Computed values

formula & case & theory & remark & ¹¹⁵In NQCC (C_Q) [MHz] \\
\hline
amorphous InGaZnO4 with a low mass density of 4.75 g cm⁻³ & In atom (bonded to 5 O; 3.09 Å from the defect) at an O vacancy (charge 0; the missing O was bonded to 1 Ga and 2 Zn; nearest metals Ga at 1.5 Å, Zn at 1.7 Å, Zn at 2.8 Å, In at 3.1 Å and Ga at 3.6 Å) & LAK on r²SCAN geometries & such values missed their lab check, which had only other elements; a learned potential made the glass & -120 \\